First-principles data

Q: What does r²SCAN give for La2SiO4(CO3) (No. 2)?
A: The minimum carbon–oxygen bond distance d_min is 1.28 Å, the minimum silicon–oxygen bond distance d_min is 1.62 Å and the minimum lanthanum–oxygen bond distance d_min is 2.45 Å.